Computed values

crystal  case  method  remark  (100) facet area fraction [%]  (110) facet area fraction [%]
Wulff shape of rock salt (Fm-3m) GaN  with water at a chemical potential of -1.5 eV from a free molecule's energy at 0 K, built from the faces (100), (110)  r²SCAN+rVV10  not checked against measurements  0.0  100